First-principles data

Calculations on CsKRb$_2$Li$_4$Te$_4$ in I4mm ((001) biaxial strain, ε = -0.75%) with r²SCAN yield a lowest q = 0 optical phonon frequency ν$_{opt}$ (minus sign if imaginary) of 53.17 cm^-1, a mean electronic dielectric constant ε$_∞$ of 4.157, an orientationally averaged refractive index in the long-wavelength limit of 2.039 and an extraordinary minus ordinary refractive index of -0.069.
With CHGNet 0.3.0+D3(BJ) (machine-learned potential), we obtain for As$_2$SSe$_2$ in R-3m ((0001) biaxial strain, ε = +1.5%) a lowest q = 0 optical phonon frequency ν$_{opt}$ (minus sign if imaginary) of -152.3 cm^-1.